Formula  Case  Theory  Remark  Quadrupole coupling C_Q of ¹⁷O [MHz]
melt-quenched amorphous InGaZnO₄ (quench rate 270 K/ps)  O atom (bonded to 4 In; 2.48 Å from the defect) at interstitial H (charge -1; as H on metal; nearest metals In at 1.8 Å, In at 1.9 Å, In at 2.6 Å, Zn at 3.2 Å and In at 3.6 Å)  HSE06 on r2SCAN geometries  such values missed their lab check; a learned potential made the glass; usually not the lowest form at this charge; the sign means little, as η is near 1  -2.68